Calculated properties

Calculations on Ir3CoTi4 [No. 139] with DFT-r2SCAN yield a Co NQCC (absolute value) of 15.6 MHz and a highest NQR transition frequency for Co of 3.35 MHz.

Calculations on AlFeCa2AsO3 [No. 129] with DFT-r2SCAN (remark: metallic, and in good metals electrons carry most of the heat) yield a K/G of 1.60, a longitudinal speed of sound of 6.76 km/s, a transverse speed of sound of 3.95 km/s, an average elastic wave velocity v_m of 4.38 km/s, a Debye temperature θ_D of 549 K and a κ_L,min of 1.4 W/m·K.